Simulation summary

crystal  theory  result
P-1 Ca2V2O7(001)/I-42m Ag2ZnSnS4(110) junction  r2SCAN+rVV10  work of separation W_sep 0.48 J/m2; shortest film–substrate distance 2.00 angstrom; interfacial dipole shift -0.31 eV
K(110) in contact with TaSi2(10−11)  r2SCAN+rVV10  work of separation W_sep 1.09 J/m2; min(W_sep, 2γ_metal) 0.26 J/m2; contact angle θ 0 °; interface spacing 2.12 angstrom